DFT results

[HSE06] EuGe2-type barium silicide, Sc_{Ba} center, 11.1% Sc doping: DOS within ~0.4 eV of EF = 0.208 states/eV per atom
[HSE06] CaLa2ZrO6 [P21/c], (010) surface, 9.0 Å film: electron affinity = 1.70 eV
[HSE12s+SOC] ZrTi2Nb6 [C2/m], (100) surface, 9.6 Å thick: computed VBM–CBM gap = 0.00 eV
[r2SCAN-L] TaNb2Mo3 [P4/mmm]: DOS within ~0.2 eV of EF = 0.628 states/eV per atom
[r2SCAN+D3(BJ)] TaCoTe2 [P21/c], atomically thin sheet, layer count 2: DOS within ~0.2 eV of EF = 0.454 states/eV per atom
[r2SCAN+SOC] WAl5 [P6322], La_{W} center, 12.5% La doping: DOS within ~0.4 eV of EF = 0.285 states/eV per atom
[HSEsol] americium(III) oxychloride [P4/nmm], (100) surface, 7.9 Å thick: E_vac − E_VBM = 5.55 eV
[HSE06] Ge2Sb4SeTe7 [Cm]: computed electronic gap between occupied and empty levels = 0.193 eV